- hydroxylated α-cristobalite SiO2(101) (single silanols, 4.9 OH/nm²), band of the O-H stretch of OH bonded to Hf (the highest in wavenumber of 3 such; one mode per cell) at the reacting site after the step O-Hf(NEtMe)(OH)2* + H2O → O-Hf(OH)3* + HNEtMe (earlier: Hf(NEtMe)4 binds at O-H and loses NEtMe as HNEtMe, then H2O replaces the grafted group's NEtMe with OH, releasing HNEtMe (twice)), cell area 1.6 nm²: r2SCAN+rVV10 (remark: not checked against measurements; the product may have lower forms) infrared intensity I_⊥ (per cell, field perpendicular to the surface plane) 110 km/mol